First-principles data

| Crystal | Space group | Case | Functional | Remark | Formation energy [eV] |
|---|---|---|---|---|---|
| Ba3In2O5Se | P4/mmm | neutral Cu interstitial, 33-atom cell, from the pure elements | DFT-r2SCAN | doubtful | 2.26 |
| Hf6FeSe2 | P31m | neutral Se vacancy, 27-atom cell, from the pure elements | r2SCAN-L | doubtful: it includes the strain energy of another functional's geometry | 3.87 |
| Ga5AlAs2Sb4 | Pmm2, no. 25 | neutral gallium-site vacancy (site 3 of 5), relative to the pure elements, supercell of 24 atoms | DFT-HSE06 | doubtful: it includes the strain energy of another functional's geometry | 2.99 |
| AgHg2InSe4 | I-42m | neutral H interstitial, 32-atom cell, from the pure elements | PET-OMat-S (machine-learned potential) | - | 0.60 |
| TlGe3SbTe5 | Cm, no. 8 | neutral antimony antisite on the tellurium site (site 1 of 5), relative to the pure elements, supercell of 30 atoms | MS2 | doubtful: it includes the strain energy of another functional's geometry | 0.83 |
| SrLaPSe | R3m, no. 160 | neutral strontium antisite on the lanthanum site, relative to the pure elements, supercell of 28 atoms | DFT-HSE06 | doubtful: it includes the strain energy of another functional's geometry | 2.38 |
| Ti4ZnN2 | Cmcm | neutral Ti vacancy (14-fold site), 42-atom cell, from the pure elements | DFT-HSE06 | doubtful: it includes the strain energy of another functional's geometry | 3.54 |
| Sr2Ir4InSb3 | P-4m2, no. 115 | neutral antimony-site vacancy (5-fold site), relative to the pure elements, supercell of 40 atoms | r2SCAN-L | doubtful: it includes the strain energy of another functional's geometry | 3.02 |
| BiCrF6 | R-3 | neutral Li interstitial, 32-atom cell, from the pure elements | DFT-r2SCAN | doubtful | -1.47 |
| Pd6CuBi | P4/mmm | neutral Cu-on-Pd antisite (next to 2 Bi, 2 Cu and 8 Pd), 32-atom cell, from the pure elements | DFT-r2SCAN | - | 0.10 |
| La5YSb6 | C2/m, no. 12 | neutral copper interstitial defect, relative to the pure elements, supercell of 36 atoms | MACE-MPA-0 (machine-learned potential) | - | 0.07 |
| SrZn3Ga | I4mm, no. 107 | neutral gallium-site vacancy, relative to the pure elements, supercell of 25 atoms | MACE-MPA-0 (machine-learned potential) | - | 1.16 |
| ordered Mg0.5Zn0.5S0.75Te0.25 | P3m1, no. 156 | neutral magnesium-site vacancy (next to 1 S and 3 Te), relative to the pure elements, supercell of 32 atoms | DFT-HSE06 | doubtful: it includes the strain energy of another functional's geometry | 2.95 |
| Cs4RbCuSb2 | R-3m, no. 166 | neutral copper antisite on the antimony site, relative to the pure elements, supercell of 32 atoms | optB88-vdW | doubtful: it includes the strain energy of another functional's geometry | 3.36 |
| TiCo2NiSi2 | Pmn2_1, no. 31 | neutral nickel antisite on the titanium site, relative to the pure elements, supercell of 24 atoms | MACE-MPA-0 (machine-learned potential) | - | 1.38 |
| ScIrCoIn | F-43m, no. 216 | neutral indium antisite on the scandium site, relative to the pure elements, supercell of 32 atoms | PBEsol+SOC | - | 1.85 |
| Sr4ScTi3O12 | Im-3m, no. 229 | neutral strontium antisite on the titanium site, relative to the pure elements, supercell of 40 atoms | DFT-r2SCAN | - | 11.34 |
| LiH2AsOF6 | Imma, no. 74 | neutral hydrogen-site vacancy, relative to the pure elements, supercell of 44 atoms | DFT-r2SCAN | - | 3.28 |
| BaLa3Ag4 | P4/mmm, no. 123 | neutral lanthanum antisite on the barium site, relative to the pure elements, supercell of 32 atoms | DFT-HSE06 | doubtful: it includes the strain energy of another functional's geometry | -0.45 |
| CaLaY2Ru | P4/mmm, no. 123 | neutral yttrium-site vacancy (site 1 of 2), relative to the pure elements, supercell of 30 atoms | DFT-r2SCAN | - | 1.79 |
| Ta2NbW3C6 | Cm, no. 8 | neutral tungsten-site vacancy (site 2 of 3), relative to the pure elements, supercell of 24 atoms | DFT-r2SCAN | - | 4.76 |
| TlMnSbI6 | P312, no. 149 | neutral lithium interstitial defect, relative to the pure elements, supercell of 27 atoms | WC | doubtful: it includes the strain energy of another functional's geometry | -0.89 |
| MgWPd6 | P4/mmm, no. 123 | neutral palladium antisite on the tungsten site, relative to the pure elements, supercell of 32 atoms | DFT-HSE06 | doubtful: it includes the strain energy of another functional's geometry | -0.17 |
| Rb2NaIrCl6 | I4/m | neutral Cl vacancy (6-fold site), 30-atom cell, from the pure elements | PET-OMat-S (machine-learned potential) | - | 2.94 |
| Ni31Si12 | P321, no. 150 | neutral nickel-site vacancy (site 8 of 8), supercell of 43 atoms, under silicon-rich conditions | DFT (LDA) | doubtful: it includes the strain energy of another functional's geometry | 0.56 |
| MgMn2Rh3 | P4/mmm, no. 123 | neutral rhodium antisite on the manganese site, relative to the pure elements, supercell of 24 atoms | DFT-HSE06 | doubtful: it includes the strain energy of another functional's geometry | 1.07 |
| Fe7Ir | I4/mmm, no. 139 | neutral iron-site vacancy (site 1 of 3), supercell of 32 atoms, under iron-rich conditions | DFT-r2SCAN | - | 1.83 |
| beta-elemental mercury | - | neutral carbon interstitial defect, relative to the pure elements, supercell of 32 atoms | PET-OMat-S (machine-learned potential) | doubtful: it relaxed to a cell whose proportions differ from the given one's by over 8% | 4.52 |
| CaLaPd2As2 | P-3m1, no. 164 | neutral palladium-site vacancy, relative to the pure elements, supercell of 24 atoms | rMS-RPBEl | doubtful: it includes the strain energy of another functional's geometry | 1.10 |
| NbW3Se7Te | P3m1, no. 156 | neutral selenium-site vacancy (site 3 of 7), relative to the pure elements, supercell of 48 atoms | PET-OMAD-S (machine-learned potential) | doubtful: it includes the strain energy of another functional's geometry | 3.54 |
| Ba3Cr2S6 | R-3c | neutral Ba interstitial, 44-atom cell, from the pure elements | r2SCAN+rVV10 | not the ground state; doubtful: it includes the strain energy of another functional's geometry | -0.23 |
| Cs2TcF6 | P-3m1, no. 164 | neutral native fluorine interstitial, relative to the pure elements, supercell of 27 atoms | SCAN | doubtful: it includes the strain energy of another functional's geometry | -2.29 |